DFT results

- CsCl-structured RhAl(110) with 1 Rh adatom/cell, 100 Å² surface supercell: r²SCAN mean Al-Rh nearest-neighbour distance for bonds between added atoms and the substrate 2.31 Å, average bond distance from added rhodium atoms to neighbouring substrate rhodium atoms 2.75 Å